| Formula | System | Method | Remark | ΔE_seg (reference: solute at its most stable site in bulk Mo, negative = favourable) [eV] |
|---|---|---|---|---|
| interstitial C at the asymmetric 52.2° grain boundary (3 -4 0)/(2 -11 10) (Σ75) in bcc Mo | site ranked 133 of 140 from the most stable by a learned potential, 0.67 solute atoms per nm² | DFT-r2SCAN | not checked against measurements | 0.01 |